[r2SCAN] Mg6Ir5Zn (space group Cmmm): orbital-resolved DOS at E_F for Ir 5d (eV⁻¹ per Ir atom) = 0.55, orbital-resolved DOS at E_F for Zn 3d (eV⁻¹ per Zn atom) = 0.007
[r2SCAN+rVV10] monoclinic AgSO3F (space group C2/m): bandgap pressure coefficient α_P = -13.4 meV/GPa, computed dE_g/d ln V = 0.34 eV, computed V(∂E_g^dir/∂V) = 0.03 eV, bulk modulus (K) = 25.8 GPa
[r2SCAN] monoclinic MgGeP2O8 (space group C2/m): P–O nearest-neighbor distance = 1.48 angstrom, Ge–O nearest-neighbor distance = 1.83 angstrom, Mg–O nearest-neighbor distance = 1.97 angstrom
[r2SCAN] orthorhombic In5Te (space group Cmmm): main component V_zz of the EFG tensor at Te = 13.6 ×10²¹ V/m², tellurium electric field gradient (EFG) asymmetry parameter = 0.15
[r2SCAN] trigonal SnB2O3F2 (space group P31m): C11 = 244 GPa, C12 = 64.2 GPa, C13 = 17.4 GPa, C33 = 54.8 GPa, C44 = 31.9 GPa, C15 = 6.3 GPa
[r2SCAN+rVV10] tetragonal TaCl4F (space group I-4): m_e* (DOS) = 6.5 m₀, effective density of states in the conduction band at 300 K = 4.2e+20 cm^-3, splitting between the lowest and second-lowest conduction bands = 0.07 eV, hole effective mass m_p* = 33 m₀, m*_DOS,h = 23 m₀, 300 K effective density of valence-band states N_V = 2.7e+21 cm^-3
[r2SCAN+rVV10] orthorhombic C5H9ErN2O8 (space group C2221): main component V_zz of the EFG tensor at N = -5.00 ×10²¹ V/m², nitrogen electric field gradient (EFG) asymmetry parameter = 0.49, magnitude of the N quadrupole coupling constant = 2.47 MHz, highest N NQR frequency = 2.16 MHz
[HSE06] orthorhombic Al2Te5 (space group Cmc21): computed bandgap energy = 1.57 eV